| formula | case | method | As-Si distance at the transition state (a bond that the reaction forms) [Å] | H-Si distance at the transition state (a bond that the reaction forms) [Å] | As-H distance at the transition state (a bond that the reaction breaks) [Å] | lower bound on the transition state's imaginary frequency [cm-1] |
|---|---|---|---|---|---|---|
| bromine-passivated (2×1) reconstruction of the silicon (001) surface, outside the reaction site | reaction AsH3(g) → AsH2* + H* (dissociative adsorption) at the two atoms of one dimer (bare Si and bare Si), 2.36 nm² surface cell | r2SCAN+rVV10 | 2.40 | 2.15 | 1.63 | 838 |